BaAu5 (P6/mmm) was studied in PBEsol, quasi-harmonic to first order, where its mean linear thermal expansivity at room temperature calculated with the PBEsol functional equals 15.9 ppm/K, its average αL (PBEsol, 300–1000 K) equals 16.2 ppm/K, its PBEsol Grüneisen parameter γ at room temperature equals 2.44 and its αV BT (300 K, PBEsol) equals 4.68 MPa/K.

AlSc2Si2 (P4/mbm) was studied in PBEsol, quasi-harmonic to first order, where its mean linear thermal expansivity at room temperature calculated with the PBEsol functional equals 10.5 ppm/K, its average αL (PBEsol, 300–1000 K) equals 11.6 ppm/K, its PBEsol Grüneisen parameter γ at room temperature equals 1.55 and its αV BT (300 K, PBEsol) equals 3.33 MPa/K.

Within PBEsol, quasi-harmonic to first order, AuBe2Ta2 (P4/mbm) is found to have a mean linear thermal expansivity at room temperature calculated with the PBEsol functional of 7.0 ppm/K, an average αL (PBEsol, 300–1000 K) of 7.8 ppm/K, a PBEsol Grüneisen parameter γ at room temperature of 1.64 and an αV BT (300 K, PBEsol) of 4.18 MPa/K.

Within PBEsol, quasi-harmonic to first order, Al3Ga (Pm-3m) is found to have a mean linear thermal expansivity at room temperature calculated with the PBEsol functional of 24.6 ppm/K and a PBEsol Grüneisen parameter γ at room temperature of 2.20.

Within PBEsol, quasi-harmonic to first order, AgLi (Pnma) is found to have a mean linear thermal expansivity at room temperature calculated with the PBEsol functional of 24.7 ppm/K and a PBEsol Grüneisen parameter γ at room temperature of 1.45.

PPdY (P6_3/mmc) was studied in PBEsol, quasi-harmonic to first order, where its mean linear thermal expansivity at room temperature calculated with the PBEsol functional equals 9.5 ppm/K, its average αL (PBEsol, 300–1000 K) equals 10.1 ppm/K, its PBEsol Grüneisen parameter γ at room temperature equals 1.58 and its αV BT (300 K, PBEsol) equals 3.35 MPa/K.

Within PBEsol, quasi-harmonic to first order, Cu2P5Si3 (C2) is found to have a mean linear thermal expansivity at room temperature calculated with the PBEsol functional of 4.7 ppm/K, an average αL (PBEsol, 300–1000 K) of 5.9 ppm/K, a PBEsol Grüneisen parameter γ at room temperature of 0.71 and an αV BT (300 K, PBEsol) of 1.41 MPa/K.

Within PBEsol, quasi-harmonic to first order, LaRhSi3 (I4mm) is found to have a mean linear thermal expansivity at room temperature calculated with the PBEsol functional of 8.7 ppm/K, an average αL (PBEsol, 300–1000 K) of 9.5 ppm/K, a PBEsol Grüneisen parameter γ at room temperature of 1.53 and an αV BT (300 K, PBEsol) of 3.26 MPa/K.

Within PBEsol, quasi-harmonic to first order, Os3Th4 (I-43d) is found to have a mean linear thermal expansivity at room temperature calculated with the PBEsol functional of 8.5 ppm/K, an average αL (PBEsol, 300–1000 K) of 8.6 ppm/K, a PBEsol Grüneisen parameter γ at room temperature of 1.72 and an αV BT (300 K, PBEsol) of 2.99 MPa/K.

BNb2Sn3Zr3 (P6_3/mcm) was studied in PBEsol, quasi-harmonic to first order, where its mean linear thermal expansivity at room temperature calculated with the PBEsol functional equals 7.2 ppm/K, its average αL (PBEsol, 300–1000 K) equals 7.7 ppm/K, its PBEsol Grüneisen parameter γ at room temperature equals 1.53 and its αV BT (300 K, PBEsol) equals 3.12 MPa/K.

BrClCsLi (P4/nmm) was studied in PBEsol, quasi-harmonic to first order, where its mean linear thermal expansivity at room temperature calculated with the PBEsol functional equals 48.7 ppm/K, its PBEsol Grüneisen parameter γ at room temperature equals 1.90 and its αV BT (300 K, PBEsol) equals 2.47 MPa/K.

Within PBEsol, quasi-harmonic to first order, N4NaTi3 (C2/m) is found to have a mean linear thermal expansivity at room temperature calculated with the PBEsol functional of 12.2 ppm/K, an average αL (PBEsol, 300–1000 K) of 14.2 ppm/K and a PBEsol Grüneisen parameter γ at room temperature of 2.34.